{"compound": "orthorhombic Mg₃MoW₂Rh₆", "space_group": "Cmmm, no. 65", "method": "r²SCAN", "ρ [g/cc]": 10.83, "mean distance to the closest neighbouring atom [Å]": 2.679, "unit-cell parameter a [Å]": 4.058, "length of lattice vector b [Å]": 12.18, "c [Å]": 7.162, "average bond length from W to its 12 closest atoms [Å]": 2.750}
{"compound": "tetragonal ordered LiIn₀.₅Ga₀.₅O₂", "space_group": "I4̄, no. 82", "method": "HSE", "ρ [g/cc]": 4.610, "mean distance to the closest neighbouring atom [Å]": 1.916, "unit-cell parameter a [Å]": 4.543, "c [Å]": 9.161, "⟨d⟩ from the O site to its 4 NNs [Å]": 1.975}
{"compound": "tetragonal ZnCu₄S₄Te", "space_group": "I4̄, no. 82", "method": "r²SCAN", "ρ [g/cc]": 5.012, "mean distance to the closest neighbouring atom [Å]": 2.279, "unit-cell parameter a [Å]": 8.422, "c [Å]": 5.375, "⟨d⟩ from the Cu site to its 4 NNs [Å]": 2.316}
{"compound": "tetragonal CaMgF₄", "space_group": "I4₁/a, no. 88", "method": "r²SCAN", "ρ [g/cc]": 3.136, "mean distance to the closest neighbouring atom [Å]": 1.976, "unit-cell parameter a [Å]": 5.227, "c [Å]": 10.88, "⟨d⟩ from the Mg site to its 4 NNs [Å]": 1.907}
{"compound": "hexagonal ZrAuIn", "space_group": "P6₃mc, no. 186", "method": "r²SCAN", "ρ [g/cc]": 10.56, "mean distance to the closest neighbouring atom [Å]": 2.786, "unit-cell parameter a [Å]": 4.594, "c [Å]": 6.935, "shortest Au nearest-neighbor distance [Å]": 2.736}
{"compound": "monoclinic ordered In₀.₈Al₀.₂As₀.₆Sb₀.₄", "space_group": "Cm, no. 8", "method": "r²SCAN", "ρ [g/cc]": 5.334, "mean distance to the closest neighbouring atom [Å]": 2.620, "unit-cell parameter a [Å]": 14.56, "length of lattice vector b [Å]": 4.378, "c [Å]": 10.71, "β (conventional cell) [degrees]": 119.5}
{"compound": "Rb2PN5", "space_group": "Fmmm", "method": "r²SCAN", "ρ [g/cc]": 2.818, "mean distance to the closest neighbouring atom [Å]": 1.769, "unit-cell parameter a [Å]": 7.454, "length of lattice vector b [Å]": 8.931, "c [Å]": 9.629, "mean N NN distance [Å]": 1.310}
{"compound": "rhombohedral Nb₃W₃AlSn", "space_group": "R3, no. 146", "method": "r²SCAN", "ρ [g/cc]": 11.95, "mean distance to the closest neighbouring atom [Å]": 2.608, "unit-cell parameter a [Å]": 7.265, "c [Å]": 8.900, "average distance from the W site to its first coordination shell [Å]": 2.524}
{"compound": "orthorhombic Ga₆P₂As₃Sb", "space_group": "Pmm2, no. 25", "method": "r²SCAN", "ρ [g/cc]": 5.021, "mean distance to the closest neighbouring atom [Å]": 2.418, "unit-cell parameter a [Å]": 4.012, "length of lattice vector b [Å]": 12.06, "c [Å]": 5.652, "⟨d⟩ from the Ga site to its 4 NNs [Å]": 2.458}
{"compound": "tetragonal Mo₃Si₂", "space_group": "P4/mbm, no. 127", "method": "GGA-PBEsol", "ρ [g/cc]": 8.121, "mean distance to the closest neighbouring atom [Å]": 2.506, "unit-cell parameter a [Å]": 6.573, "c [Å]": 3.256, "average distance from the Mo site to its first coordination shell [Å]": 2.537, "experiment": "Mo3Si2 (tetragonal, I4/mcm): density = 8.08 g/cm³ (theoretical density)"}
{"compound": "orthorhombic ordered Sn₂.₅Ge₀.₅C₂", "space_group": "Imm2, no. 44", "method": "r²SCAN", "ρ [g/cc]": 6.552, "mean distance to the closest neighbouring atom [Å]": 2.192, "unit-cell parameter a [Å]": 3.684, "length of lattice vector b [Å]": 18.45, "c [Å]": 5.328, "average bond length from C to its 4 closest atoms [Å]": 2.209}
{"compound": "SrCa2PbTe2Se2", "space_group": "P2/m", "method": "r²SCAN", "ρ [g/cc]": 5.184, "mean distance to the closest neighbouring atom [Å]": 3.128, "unit-cell parameter a [Å]": 7.715, "length of lattice vector b [Å]": 4.470, "c [Å]": 7.751, "β (conventional cell) [degrees]": 109.2}
{"compound": "cesium silver bismuth chloride double perovskite", "system": "under biaxial strain of -2.4% in the (001) plane", "method": "r²SCAN", "ρ [g/cc]": 4.293, "mean distance to the closest neighbouring atom [Å]": 2.858, "minimum distance from Cs to its nearest neighbors [Å]": 3.732, "d_max from Cs to its first coordination shell [Å]": 3.819, "strain component in the direction normal to (001) [%]": 2.116}
{"compound": "orthorhombic CuGaSSe", "space_group": "I2₁2₁2₁, no. 24", "method": "HSE", "ρ [g/cc]": 4.949, "mean distance to the closest neighbouring atom [Å]": 2.340, "unit-cell parameter a [Å]": 5.476, "length of lattice vector b [Å]": 5.528, "average bond length from Ga to its 4 closest atoms [Å]": 2.361}
{"compound": "monoclinic ordered Ta₀.₅Nb₀.₅Co₅", "space_group": "C2/m, no. 12", "method": "r²SCAN", "ρ [g/cc]": 10.23, "mean distance to the closest neighbouring atom [Å]": 2.458, "unit-cell parameter a [Å]": 7.124, "length of lattice vector b [Å]": 7.147, "c [Å]": 5.785, "β (conventional cell) [degrees]": 107.9}
{"compound": "tetragonal CaMg₃Rh₄N₄", "space_group": "I4̄2m, no. 121", "method": "r²SCAN", "ρ [g/cc]": 5.796, "mean distance to the closest neighbouring atom [Å]": 2.020, "unit-cell parameter a [Å]": 5.256, "c [Å]": 12.04, "average bond length from Ca to its 4 closest atoms [Å]": 2.518, "average bond length from Mg to its 4 closest atoms [Å]": 2.351}
{"compound": "cubic ordered NiSn₁.₂₅Ge₀.₇₅", "space_group": "P4̄3m, no. 215", "system": "+0.8% strain applied along the [001] axis", "method": "r²SCAN", "ρ [g/cc]": 7.874, "mean distance to the closest neighbouring atom [Å]": 2.602, "minimum distance from Sn to its nearest neighbors [Å]": 2.571, "d_max from Sn to its first coordination shell [Å]": 2.662, "avg. transverse strain εT [%]": -0.224}
{"compound": "cubic VO₂ (vanadium dioxide)", "space_group": "Fm3̄m, no. 225", "method": "r²SCAN", "ρ [g/cc]": 5.270, "mean distance to the closest neighbouring atom [Å]": 2.040, "unit-cell parameter a [Å]": 4.711, "⟨d⟩ from the V site to its 8 NNs [Å]": 2.040, "experiment": "VO2 (monoclinic, P21/c): density = 4.65 g/cm³ (X-ray density)"}
{"compound": "AgHf2Ti", "space_group": "P4/mmm", "method": "r²SCAN", "ρ [g/cc]": 10.90, "mean distance to the closest neighbouring atom [Å]": 2.981, "unit-cell parameter a [Å]": 3.097, "c [Å]": 8.145, "⟨d⟩ from the Ag site to its 12 NNs [Å]": 3.039}
{"compound": "triclinic ordered Mg₀.₅Cd₀.₅Se₀.₅Te₀.₂₅S₀.₂₅", "space_group": "P1, no. 1", "method": "r²SCAN", "ρ [g/cc]": 4.358, "mean distance to the closest neighbouring atom [Å]": 2.562, "unit-cell parameter a [Å]": 6.087, "length of lattice vector b [Å]": 6.090, "c [Å]": 7.431, "average bond length from Te to its 4 closest atoms [Å]": 2.778}
{"compound": "tetragonal GaAlPBi", "space_group": "P4̄m2, no. 115", "method": "r²SCAN", "ρ [g/cc]": 5.456, "mean distance to the closest neighbouring atom [Å]": 2.499, "unit-cell parameter a [Å]": 4.154, "c [Å]": 11.87, "⟨d⟩ from the Bi site to its 4 NNs [Å]": 2.674}
{"compound": "monoclinic NbSe₂ (niobium diselenide)", "space_group": "C2/m, no. 12", "method": "r²SCAN+D3(BJ)", "ρ [g/cc]": 6.344, "mean distance to the closest neighbouring atom [Å]": 2.599, "average bond length from Nb to its 4 closest atoms [Å]": 2.599, "experiment": "NbSe2 (hexagonal, high-temperature form): density = 6.46 g/cm³"}
{"compound": "orthorhombic KYLuF₇", "space_group": "Amm2, no. 38", "method": "r²SCAN", "ρ [g/cc]": 4.391, "mean distance to the closest neighbouring atom [Å]": 2.257, "unit-cell parameter a [Å]": 4.287, "length of lattice vector b [Å]": 6.936, "c [Å]": 11.09, "average bond length from Y to its 7 closest atoms [Å]": 2.213}
{"compound": "cubic RbBaHgBi", "space_group": "F4̄3m, no. 216", "method": "r²SCAN", "ρ [g/cc]": 6.720, "mean distance to the closest neighbouring atom [Å]": 3.702, "unit-cell parameter a [Å]": 8.550, "⟨d⟩ from the Rb site to its 8 NNs [Å]": 3.702}
{"compound": "KInTe2", "space_group": "I-4m2", "method": "r²SCAN", "ρ [g/cc]": 4.609, "mean distance to the closest neighbouring atom [Å]": 3.044, "unit-cell parameter a [Å]": 4.390, "c [Å]": 15.30, "⟨d⟩ from the K site to its 8 NNs [Å]": 3.724}
{"compound": "cubic TaMn₄Os", "space_group": "F4̄3m, no. 216", "method": "r²SCAN", "ρ [g/cc]": 13.47, "mean distance to the closest neighbouring atom [Å]": 2.462, "unit-cell parameter a [Å]": 6.630, "⟨d⟩ from the Os site to its 16 NNs [Å]": 2.781}
{"compound": "Ir5Cd", "space_group": "P4/mmm", "method": "r²SCAN", "ρ [g/cc]": 19.84, "mean distance to the closest neighbouring atom [Å]": 2.691, "unit-cell parameter a [Å]": 2.749, "c [Å]": 11.89, "⟨d⟩ from the Ir site to its 12 NNs [Å]": 2.748}
{"compound": "Zr2Pt2GeSn", "space_group": "R3m", "method": "r²SCAN", "ρ [g/cc]": 10.25, "mean distance to the closest neighbouring atom [Å]": 2.676, "unit-cell parameter a [Å]": 4.437, "c [Å]": 21.77, "average distance from the Zr site to its first coordination shell [Å]": 2.901}
{"compound": "rhombohedral InGa₂SbN₄", "space_group": "R3m, no. 160", "method": "r²SCAN", "ρ [g/cc]": 6.464, "mean distance to the closest neighbouring atom [Å]": 2.016, "unit-cell parameter a [Å]": 3.298, "c [Å]": 35.34, "⟨d⟩ from the Sb site to its 4 NNs [Å]": 2.312}
{"compound": "orthorhombic Ni₃Au₃Ag₂", "space_group": "Fmm2, no. 42", "method": "GGA-PBEsol", "ρ [g/cc]": 14.04, "mean distance to the closest neighbouring atom [Å]": 2.672, "unit-cell parameter a [Å]": 5.478, "length of lattice vector b [Å]": 8.946, "c [Å]": 9.488, "average bond length from Au to its 12 closest atoms [Å]": 2.743}
{"compound": "orthorhombic GaS (gallium(II) sulfide)", "space_group": "Pnnm, no. 58", "method": "r²SCAN", "ρ [g/cc]": 3.700, "mean distance to the closest neighbouring atom [Å]": 2.318, "unit-cell parameter a [Å]": 5.475, "length of lattice vector b [Å]": 9.135, "c [Å]": 3.653, "⟨d⟩ from the Ga site to its 4 NNs [Å]": 2.357, "experiment": "GaS (hexagonal (lamellar), P63/mmc): density = 3.86 g/cm³"}
{"compound": "rhombohedral ordered K₀.₂Na₀.₈F", "space_group": "R3̄m, no. 166", "method": "HSE", "ρ [g/cc]": 2.739, "mean distance to the closest neighbouring atom [Å]": 2.373, "unit-cell parameter a [Å]": 3.374, "c [Å]": 41.70, "⟨d⟩ from the F site to its 6 NNs [Å]": 2.396}